Cu (space group Fm-3m), solute Pd on the (111) surface, unreconstructed, with the A step (close-packed, with a square microfacet), on the vicinal (557) surface with terraces 12.4 Å wide, one Pd per 7.6 Å of step, with Pd as an adatom on the terrace, in an hcp hollow
functional: GGA-PBEsol
height above the unrelaxed terrace: 1.87 Å
shortest Pd-Cu distance: 2.43 Å